First-principles data

Mg₄Rh₂AuCu (space group R3̄m, rhombohedral), neutral Mg vacancy (8-fold site), 32-atom cell by r2SCAN -> average nearest-neighbor outward relaxation at the defect site -0.079 Å, maximum change in position of a host atom 0.124 Å